First-principles data

| formula | space group | theory | VB1–VB2 splitting [eV] |
|---|---|---|---|
| SrB2O4 | P21/c | DFT-r2SCAN | 0.00 |
| Cu3 Na1 S4 Ti1 | P-43m, #215 | DFT-r2SCAN | 0.00 |